Calculated properties

compound	space group	experimental value	method	remark	formation energy [eV/atom]
InB₂As₃	Fmm2	-	MACE-MPA-0 (machine-learned potential)	doubtful: it includes the strain energy of another functional's geometry	0.5
ordered Ga₀.₇₅Al₀.₂₅As₀.₇₅Sb₀.₂₅	Pm	-	PET-OMat-S (machine-learned potential)	-	-0.3
Sc₅GaN₆	C2/m	-	r2SCAN meta-GGA	-	-1.8
titanium orthosilicate (TiSiO₄)	P6̄m2	-	DFT (PBEsol)	-	-3.0
B3 hafnium nitride	-	HfN (NaCl type, Fm-3m): formation enthalpy = -369.4 kJ/mol, or -1.914 eV/atom	RPBE	-	-1.5
HfSiN	Cmmm	-	DFT (PBE)	-	-0.3
ordered Sc₀.₅Ga₀.₅N	P3m1	-	PBE+D2	doubtful: it includes the strain energy of another functional's geometry	-1.1
La₂PdNiGa₄	Amm2	-	revPBE	-	-0.7
TiMoS4	P-6m2	-	rev-vdW-DF2	-	-1.2
LiCoV₃O₈	C2/m	-	PBE+U	-	-2.2
CoAg	R-3m	-	r2SCAN meta-GGA	-	0.4
MoVSn₂Se₈	P2/m	-	rev-vdW-DF2	-	-0.4